crystal, symmetry, method, energy of mixing from Fr2Li3I5 and Fr2Li3Br5 in the C2/m structure [meV/atom]
Fr2Li3IBr4, Cm, r²SCAN+D3(BJ)-ATM, 2.747